Computed values

LiRhTe2 (space group No. 164) by DFT-PBEsol (remark: without LO-TO splitting) => highest optical phonon frequency at Γ 321 cm-1
Hf2VSe4Te2 (space group No. 156) by rVV10 (remark: without LO-TO splitting) => highest optical phonon frequency at Γ 235 cm-1